DFT results

formula & symmetry & case & theory & remark & result \\
\hline
wurtzite AlN & P63mc, hexagonal & oxygen-titanium pair (O(N)–Ti(Al)), charge +1, spin 1/2, about Cs symmetry, nucleus: N with 3 Al at 1.88 to 1.89 Å and 1 Ti at 2.07 Å, 2.07 Å from the atom with the most spin & r²SCAN on HSE06 geometries & - & quadrupole coupling eQVzz/h of ¹⁴N 0.26 MHz; net spin on the atom (in its Voronoi cell) 0.033 electrons \\
wurtzite GaN & P63mc, hexagonal & calcium-manganese pair (Ca(Ga)–Mn(Ga)), charge 0, spin 3/2, about Cs symmetry, nucleus: N with 1 Mn at 1.77 Å, 2 Ga at 1.97 Å and 1 Ca at 2.29 Å, 1.77 Å from the atom with the most spin & r²SCAN on HSE06 geometries & - & quadrupole coupling eQVzz/h of ¹⁴N 1.53 MHz; net spin on the atom (in its Voronoi cell) -0.039 electrons \\
BN & F-43m & C on B's site next to O on N's site, charge -1, spin 1/2, about Cs symmetry, nucleus: N with 4 B at 1.52 to 1.57 Å, 3.53 Å from the atom with the most spin, mean of 2 alike & r²SCAN on HSE06 geometries & - & quadrupole coupling eQVzz/h of ¹⁴N -0.39 MHz; net spin on the atom (in its Voronoi cell) 0.008 electrons \\
HfO2 & Pca21, orthorhombic & nitrogen-nitrogen pair (N(O)–N(O)), charge +3, spin 1/2, on the O site with 3 Hf at a mean 2.10 Å and the O site with 4 Hf at a mean 2.18 Å, about C1 symmetry, nucleus: N with 1 N at 1.17 Å and 3 Hf at 2.24 to 2.70 Å, part of the defect and with the most spin & r²SCAN on HSE06 geometries & the electron may be partly the host's own & quadrupole coupling eQVzz/h of ¹⁴N 3.43 MHz; net spin on the atom (in its Voronoi cell) 0.455 electrons \\
beta-Si3N4 & P63/m, hexagonal & palladium-for-silicon substitution (Pd(Si)), charge +1, spin 1/2, about Cs symmetry, nucleus: N with 2 Si at 1.72 to 1.74 Å and 1 Pd at 1.96 Å, 1.96 Å from the atom with the most spin, mean of 2 alike & r²SCAN on HSE06 geometries & - & quadrupole coupling eQVzz/h of ¹⁴N 3.45 MHz; net spin on the atom (in its Voronoi cell) 0.147 electrons \\
sinoite (Si2N2O) & - & scandium-for-silicon substitution (Sc(Si)), charge 0, spin 1/2, about C1 symmetry, nucleus: N with 2 Si at 1.75 Å and 1 Sc at 2.19 Å, with the most spin & r²SCAN on HSE06 geometries & - & quadrupole coupling eQVzz/h of ¹⁴N 4.41 MHz; net spin on the atom (in its Voronoi cell) 0.724 electrons \\
hexagonal La2O3 & - & germanium-nitrogen pair (Ge(La)–N(O)), charge +1, spin 1/2, on the O site with 4 La at a mean 2.39 Å, about C1 symmetry, nucleus: N with 1 Ge at 1.83 Å and 4 La at 2.61 to 3.26 Å, part of the defect and with the most spin & DD-PBE0 on HSE06 geometries & this charge is never the stable one; the sign means little, as η is near 1 & quadrupole coupling eQVzz/h of ¹⁴N 4.69 MHz \\
theta-Al2O3 & C2/m & Mg on Al's site next to N on O's site, charge +1, spin 1/2, on the O site with 3 Al at a mean 1.83 Å and the Al site with 6 O at a mean 1.93 Å, about C1 symmetry, nucleus: N with 1 O at 1.38 Å and 2 Al at 1.91 to 2.10 Å, part of the defect and with the most spin & r²SCAN on HSE06 geometries & - & quadrupole coupling eQVzz/h of ¹⁴N -6.93 MHz; net spin on the atom (in its Voronoi cell) 0.706 electrons \\
monoclinic ZrO2 & - & nitrogen-nitrogen pair (N(O)–N(O)), charge +1, spin 1/2, on the O site with 3 Zr at a mean 2.09 Å and the O site with 3 Zr at a mean 2.09 Å, about C1 symmetry, nucleus: N with 1 N at 1.35 Å and 2 Zr at 2.11 to 2.21 Å, part of the defect and with the most spin & r²SCAN on HSE06 geometries & - & quadrupole coupling eQVzz/h of ¹⁴N -4.18 MHz; net spin on the atom (in its Voronoi cell) 0.570 electrons \\